Q: What does r2SCAN meta-GGA give for Mg3Zn3S2Te3Se in Cm?
A: The mass density is 4.169 g/cm^3, the average nearest-neighbour interatomic distance is 2.501 Å, the unit-cell edge length a is 18.24 Å, the lattice parameter b is 4.208 Å, the cell parameter along the c axis is 8.484 Å and the conventional unit-cell parameter β is 103.5 degrees.

Task: estimate the PET-OMat-S+D3(BJ) (machine-learned potential) result for the strontium calcium oxide SrCaO2 in R-3m.
Answer: elastic constant C44 69.93 GPa, Hill-averaged Poisson ratio 0.233, speed of sound (longitudinal, polycrystalline) 6.574 km s⁻¹, aggregate shear-wave velocity VS 3.881 km s⁻¹ and θD^el 514.3 K

Task: estimate the DFT-LDA result for the Ag-Sn compound AgSn2 in I4/mcm.
Answer: average volume per atom 22.3 Å^3/atom

Task: estimate the DFT-LDA result for MoSSe in P21/m.
Answer: density of states within about 0.2 eV of the Fermi energy 0.262 states/eV per atom

Q: What does GGA-PBEsol give for In2S2Te in I41md?
A: The elastic constant C33 is 30.04 GPa, the elastic constant C44 is 11.64 GPa, the Hill-averaged Poisson ratio is 0.235, the speed of sound (longitudinal, polycrystalline) is 2.605 km s⁻¹, the aggregate shear-wave velocity VS is 1.534 km s⁻¹ and the θD^el is 160.9 K.

Task: estimate the rVV10 result for the hafnium tin platinum selenide HfSnPtSe6 in R3.
Answer: E_f -0.58 eV/atom

Task: estimate the rev-vdW-DF2+SOC result for the Mn-Co-Pt compound Mn2CoPt in P4/mmm.
Answer: magnetization M 0.68 Bohr magnetons per atom

Task: estimate the r²SCAN+D3(BJ) result for Hf2ZrSe2Te4 in P3m1 (-0.8% uniaxial strain along [11-20]).
Answer: average volume per atom 28.9 Å^3/atom

Task: estimate the rev-vdW-DF2 result for the titanium niobium sulfide TiNbS in P4/nmm.
Answer: density of states within about 0.4 eV of the Fermi energy 0.661 states/eV per atom

Q: What does GGA-PBEsol give for LaAgOSe in P4/nmm (+2% uniaxial strain parallel to [001]) (remark: doubtful)?
A: The total (electronic + ionic) dielectric constant is 22.5.

Q: What does DFT-LDA give for Fe2P-type Pt2Ge in P-62m?
A: The average volume per atom is 15.0 Å^3/atom.

Q: What does r2SCAN meta-GGA give for Zr2PtNiGe2 in P-4m2?
A: The mass density is 8.849 g/cm^3, the average nearest-neighbour interatomic distance is 2.574 Å, the unit-cell edge length a is 4.241 Å, the cell parameter along the c axis is 6.068 Å and the average nearest-neighbor distance at the 10-coordinate Zr site is 2.850 Å.